PBE0-D3(BJ) gives the gas-phase reaction B(SiH3)3 → B(SiH3)2 + SiH3 a R(B-Si_LG) in the reactant, LG = leaving group of 1.999 Å, a Σ(Wiberg-Mayer bond orders) to the leaving ligand of 1.01, a relaxed force constant of the bond that breaks of 201 N/m, a Bader charge of the leaving ligand in the reactant of 0.57 e and an electronic bond dissociation energy without fragment relaxation of 362 kJ/mol.